Task: estimate the r²SCAN ΔSCF on HSE06 geometries result for a Si atom (bonded to 3 O at 1.58 to 1.59 Å and 1 F at 1.68 Å; bonded to the added F; 1.4 Å into the amorphous SiO2 from the interface) at a regular Si-Si bond with added F (charge +1; 0.2 Å into the amorphous SiO2 from the interface) in a stack of SiO2 on Si(001) (remark: atoms' shifts narrowly missed their lab check; one small model of the interface; the frozen core made Si's shifts 12% too large in test molecules).
Answer: core-level Si 2p binding-energy shift (relative to the same atom without the defect) 2.68 eV

Q: What does PBEsol + non-self-consistent spin-orbit coupling on rescaled r²SCAN geometries give for a free-standing 1.76 nm thick (100) film of triniobium aluminide (Nb₃Al) (Pm-3n, no. 223) (13 atomic layers, both faces Al/Nb-terminated, 300 K, current along the less conductive in-plane <100> axis) (remark: not checked against measurements; functionals differ widely on its moments)?
A: The ballistic conductance per width (Fermi level shifted by -0.2 eV) is 10.3 G₀/nm, the ballistic conductance per width (Fermi level shifted by -0.1 eV) is 9.59 G₀/nm, the ballistic conductance per width (Fermi level shifted by +0.1 eV) is 9.15 G₀/nm and the ballistic conductance per width (Fermi level shifted by +0.2 eV) is 10.1 G₀/nm.

Task: estimate the RPBE on rescaled r²SCAN geometries result for a free-standing 1.78 nm thick (10-10) film of titanium (Ti) (P6₃/mmc, no. 194) (14 atomic layers, both faces Ti-terminated and cut 0.85 Å above the next layer) (remark: not checked against measurements).
Answer: excess energy over the bulk crystal (0 K) 0.232 eV/atom and excess energy per nominal surface area (0 K) 1.87 J/m²

Task: estimate the DFT-HSE06 result for Li on Bi's site in BiSbTe3 (P2/m) (an ordered alloy) (remark: a further charge may be stable; this method missed its lab check).
Answer: highest stable charge 0.00 e and lowest stable charge -2 e

Task: estimate the transition-state theory with Eckart tunneling on PBE0-D3(BJ)//ωB97X-D3(BJ) result for the silyl-transfer reaction InF₃ + SiHCl₃ → In(SiCl₃)F₂ + HF in the gas phase (remark: not checked against measurements).
Answer: log10 of the rate constant in cm³ molecule⁻¹ s⁻¹ (100 °C, high-pressure limit) -24.3, log10 of the rate constant in cm³ molecule⁻¹ s⁻¹ (200 °C, high-pressure limit) -22.2, log10 of the rate constant in cm³ molecule⁻¹ s⁻¹ (300 °C, high-pressure limit) -20.8 and log10 of the rate constant in cm³ molecule⁻¹ s⁻¹ (400 °C, high-pressure limit) -19.8

Task: estimate the DFT-r2SCAN result for an O atom (bonded to 3 In; 3.27 Å from the defect) at interstitial H (charge +1; as a hydroxyl; nearest metals Zn at 2.5 Å, In at 2.6 Å, In at 2.6 Å, In at 3.0 Å and Zn at 3.2 Å) in indium zinc oxide (amorphous, 5 In per 1 Zn) (remark: such values missed their lab check; a learned potential made the glass).
Answer: quadrupole coupling C_Q of ¹⁷O 4.13 MHz and field-gradient asymmetry η 0.41

Task: estimate the r²SCAN+rVV10 result for the reconstructed clean β-Ga₂O₃(010) surface after adsorption of 7.3 HBr molecules per nm² (1.37 nm² cell) (remark: a rebuilt layer, which a real surface needn't reach).
Answer: mean length of the intact back bonds to O before the modification (lifted surface Ga bonded to 3 Br of the added atoms) 1.829 Å and mean length of the intact back bonds to O after the modification (lifted surface Ga bonded to 3 Br of the added atoms) 1.962 Å

Q: What does harmonic transition-state theory on r²SCAN+rVV10//rev-vdW-DF2 give for Ru(CO)₅(ads) → Ru(CO)₄(ads) + CO(ads) on H-covered Ru(0001), initial H coverage 10.1 atoms nm⁻² (1.59 nm² cell) (remark: the same calculation in rev-vdW-DF2 missed its lab check on clean surfaces' barriers; the search may have missed a lower arrangement of the layer; may be too fast, as any rise to the separated fragments isn't counted)?
A: The log10 of the reaction probability per collision from the gas (300 °C, if the layer doesn't block it) is 0.0.